According to RPBE, Pt at the Cu/SiO2 coincidence phase boundary, (111) plane of Cu against the O-terminated (0001) plane of α-quartz SiO2 (0.66 nm² of interface per solute atom, surface cell ratio 4:1, relative rotation 0°, residual SiO2 strain 2.8% / 2.8%) (remark: not checked against measurements; an idealized interface, with no sites tried inside the SiO2) has a segregation energy from a substitutional site in bulk Cu (negative if bound) (most stable site) of 0.05 eV.
According to DFT (r2SCAN), Mo at the coincidence interface of Cu(111) with N-terminated WC-type TaN(0001) (substituting on the most open Cu site, one solute atom per 0.66 nm², matched at 4:3 surface cells, rotated by 30°, TaN strained by -0.6% and -0.6%) (remark: not checked against measurements; an idealized interface, with no sites tried inside the TaN; the two sides sheared, so it depends on the coverage) has a segregation energy from a substitutional site in bulk Cu (negative if bound) of 0.02 eV.
According to DFT (r2SCAN), Cr at the Σ11 (113)[1-10] symmetric tilt grain boundary in fcc Cu (substituting for Cu 2.2 Å from the boundary plane, one solute atom per 0.85 nm²) (remark: this method missed its lab check) has a segregation energy from a substitutional site in bulk Cu (negative if bound) of 0.01 eV.
At the RPBE+D4 level, Sn at the coincidence interface of Cu(111) with two sheets of 2H-MoS2 (1.04 nm² of interface per solute atom, surface cell ratio 19:12, relative rotation 6.6°, residual MoS2 strain -0.2% / -0.2%) (remark: not checked against measurements; an idealized interface, with no sites tried inside the MoS2) shows a segregation energy from a substitutional site in bulk Cu (negative if bound) (most stable site) of 0.01 eV.
At the DFT (r2SCAN) level, As impurity at the coincidence interface of (111)-oriented Cu and (0001)-oriented Ru (interfacial solute density of one atom per 0.72 nm², 13:12 surface cells in coincidence at 16.1°, ruthenium layer strained by -2.7% and -2.7%) (remark: not checked against measurements; an idealized interface, with no sites tried inside the Ru) shows a segregation energy from a substitutional site in bulk Cu (negative if bound) (most stable site) of -0.42 eV.
At the DFT (r2SCAN) level, tungsten at the coincidence-lattice interface of copper (111) with the titanium-terminated (111) face of TiN (solute on the most compressed Cu site, one per 0.66 nm², 4:3 cell match, 30° rotation, TiN strain -2.4% and -2.4%) (remark: not checked against measurements; an idealized interface, with no sites tried inside the TiN) shows a segregation energy from a substitutional site in bulk Cu (negative if bound) of -0.23 eV.
At the DFT (r2SCAN) level, Zr at the coincidence boundary between Cu (111) and 3C-SiC (-1-1-1) terminated by C (solute on the most compressed Cu site, one per 0.72 nm², 13:9 cell match, 13.9° rotation, SiC strain -1.4% and -1.4%) (remark: not checked against measurements; an idealized interface, with no sites tried inside the SiC) shows a segregation energy from a substitutional site in bulk Cu (negative if bound) of -0.43 eV.
At the DFT (r2SCAN) level, Co segregated to the coincidence interface between Cu(111) and Al-terminated wurtzite AlN(0001) (solute on the most compressed Cu site, one per 0.72 nm², 13:9 cell match, 13.9° rotation, AlN strain -2.2% and -2.2%) (remark: not checked against measurements; an idealized interface, with no sites tried inside the AlN) shows a segregation energy from a substitutional site in bulk Cu (negative if bound) of 0.01 eV.